## orthorhombic Li3CoO4 (Cmmm, #65)
DFT-r2SCAN results
remark: not the ground state; doubtful: the gap is so narrow that the bands may be inverted
electron effective mass: 0.53 mₑ